DFT results

According to HSE06 hybrid DFT, a Ga dangling bond (backed by two As and one O) near the interface of Al2O3 on cation-terminated In0.5Ga0.5As(001) (0.3 Å into the In0.5Ga0.5As from interface 2, the lower cation-terminated (001) face of In0.5Ga0.5As against Al2O3) (remark: one site in one model; this method missed its lab check) has a 69Ga isotropic hyperfine interaction at the main spin-bearing atom, charge state 0 of 3117.5 MHz.
According to HSE06 hybrid DFT, interstitial H near the interface of Si3N4 on the polar faces of Al0.25Ga0.75N (5.8 Å into the Al0.25Ga0.75N from interface 2, the N face, (000-1), of Al0.25Ga0.75N against Si3N4, bonded to 1 N at charge +1, bonded to 3 Al at charge -1) (remark: one site in one model; the H stays a proton, with its electrons on the stack's own atoms; this method missed its lab check) has a 69Ga isotropic hyperfine interaction at the main spin-bearing atom, charge state 0 of 2146.5 MHz.
At the HSE06 hybrid DFT level, an O vacancy near the interface of Al2O3 on GaN(0001) (1.1 Å into the amorphous Al2O3 from interface 1, the Ga face, (0001), of GaN against Al2O3, at a site bonded to 2 Al + 1 Ga) (remark: one site in one model; this method missed its lab check) shows a 69Ga isotropic hyperfine interaction at the main spin-bearing atom, charge state +1 of 2360.9 MHz.
At the HSE06 hybrid DFT level, O-vacancy defect near the interface of an amorphous HfO2 film on amorphous InGaZn4O7 (6.7 Å into the amorphous InGaZn4O7 from interface 1, at a site bonded to 2 Ga + 1 Zn) (remark: one site in one model; this method missed its lab check) shows a 69Ga isotropic hyperfine interaction at the main spin-bearing atom, charge state +1 of 1556.9 MHz.
According to HSE06 hybrid DFT, O-vacancy defect near the interface of an amorphous Al2O3 film on amorphous InGa3Zn2O8 (3.9 Å into the amorphous InGa3Zn2O8 from interface 2, at a site bonded to 2 Ga + 1 Zn) (remark: one site in one model; this method missed its lab check) has a 69Ga isotropic hyperfine interaction at the main spin-bearing atom, charge state +1 of 1647.9 MHz.
According to HSE06 hybrid DFT, an N vacancy near the heterointerface of Al0.25Ga0.75N grown pseudomorphically on GaN(0001) (0.9 Å into the GaN from interface 2, the N face, (000-1), of GaN against Al0.25Ga0.75N, at a site bonded to 1 Al + 3 Ga) (remark: one site in one model; this method missed its lab check) has a 69Ga isotropic hyperfine interaction at the main spin-bearing atom, charge state 0 of 1410.2 MHz.
At the HSE06 hybrid DFT level, O-vacancy defect near the interface of an amorphous Al2O3 film on amorphous InGaZnO4 (3.9 Å into the amorphous InGaZnO4 from interface 2, at a site bonded to 3 Ga + 1 Zn) (remark: one site in one model; this method missed its lab check) shows a 69Ga isotropic hyperfine interaction at the main spin-bearing atom, charge state +1 of 1466.9 MHz.
According to HSE06 hybrid DFT, interstitial H atom in the vicinity of the a-Al2O3/a-In3GaZn2O8 interface (0.2 Å into the amorphous Al2O3 from interface 2, bonded to 1 O at charge +1, bonded to 1 Ga at charge -1) (remark: one site in one model; the H stays a proton, with its electrons on the stack's own atoms; this method missed its lab check) has a 69Ga isotropic hyperfine interaction at the main spin-bearing atom, charge state 0 of 3294.6 MHz.
According to HSE06 hybrid DFT, a near-interfacial V_O center in the Al2O3 (amorphous)/β-Ga2O3(-201) stack (6.0 Å into the β-Ga2O3 from interface 2, at a site bonded to 4 Ga) (remark: one site in one model; this method missed its lab check) has a 69Ga isotropic hyperfine interaction at the main spin-bearing atom, charge state +1 of 922.7 MHz.
At the HSE06 hybrid DFT level, an N vacancy near the interface of SiO2 on polar GaN surfaces (5.9 Å into the GaN from interface 2, the N face, (000-1), of GaN against SiO2, at a site bonded to 4 Ga) (remark: one site in one model; this method missed its lab check) shows a 69Ga isotropic hyperfine interaction at the main spin-bearing atom, charge state 0 of 929.1 MHz.